ωB97M-V//ωB97X-D3(BJ) gives the gas-phase dissociation Zn(NEtMe)2 → Zn(NEtMe) + NEtMe (remark: not checked against measurements) a bond dissociation energy at 0 K of 3.05 eV. r²SCAN-D4//ωB97X-D3(BJ) gives the SnBr + H channel of gas-phase SnHBr dissociation (remark: not checked against measurements) a bond dissociation energy at 0 K of 2.44 eV.